* (100)-oriented ZnHgTe2 surface (Pmn21, orthorhombic), 8.9 Å thick layer: r2SCAN+rVV10 electron affinity 3.85 eV
* (100)-oriented HgAg2GeSe4 surface (I-42m, tetragonal), 11.8 Å thick layer: HSE06 electron affinity 5.01 eV